Calculated properties

formula & system & theory & remark & d(Si–C) between the attacked and leaving atoms [Å] & r(Si_attacked–O_molecule) [Å] & O(molecule)–H(transferred) distance [Å] & internuclear distance r from the migrating H to the leaving-group C [Å] \\
\hline
organosilicate glass (SiCOH) with 25% of its bridges as Si-CH$_2$-Si (Si$_{32}$C$_{16}$O$_{48}$H$_{32}$ model) & reaction Si-C + CH3OH → Si-OCH3 + H-C of one molecule with one Si-C bond, pre-reaction complex at one 1.86 Å Si–C bond chosen for a low-energy transition state, attacked Si bonded to 3 O and 1 C, leaving C bonded to 2 H and 2 Si at 110°, 110° and 112° to that bond & r2SCAN+rVV10 & the glass is a bond-switching model & 1.86 & 2.80 & 0.97 & 3.21 \\